| Compound | Case | Theory | Remark | Result |
|---|---|---|---|---|
| bare β-Si3N4(0001) | surface N atom (bonded to 2 Si, and to C of the adsorbate; 0.2 Å below the adsorbate-free surface's top heavy atom) beside reacted acetic acid (split into C2H3O (on N and Si) and OH (on Si)), coverage 0.67 per nm² | PBEsol ΔSCF on r²SCAN+rVV10 geometries | its lab check passed, but had no case like this; the surface is metastable, as it has a lower form; other products may be lower | nitrogen 1s ionisation energy referred to the adsorbate-free surface's vacuum level after calibration against a single measured line 404.87 eV; XPS chemical shift of N 1s from the substrate component 2.06 eV |
| hydroxylated α-cristobalite SiO2(101) (single silanols, 4.9 OH/nm²) | N atom (in C4H14HfN3; bonded to 2 C and Hf; one of 2 alike) of the adsorbed product of the step O-Hf(C5H5)(NMe2)2* + NH3 → O-Hf(NH2)(NMe2)2* + CpH (earlier: HfCp(NMe2)3 binds at O-H and loses NMe2 as HNMe2), θ = 0.61 nm⁻² | HSE06 ΔSCF on r²SCAN+rVV10 geometries | its lab check passed, but had no case like this; the product may have lower forms | nitrogen 1s ionisation energy referred to the adsorbate-free surface's vacuum level after calibration against a single measured line 403.07 eV |